When an O vacancy in the interfacial region of orthorhombic Hf0.5Zr0.5O2(100) on amorphous SiO2 (depth 1.8 Å into o-Hf0.5Zr0.5O2 measured from interface 1, 2 Hf + 1 Zr coordination) is calculated with HSE06 hybrid DFT (remark: one site in one model; this method missed its lab check), the isotropic 91Zr hyperfine splitting constant of the atom bearing the most spin density, in the -1 charge state is 48.6 MHz.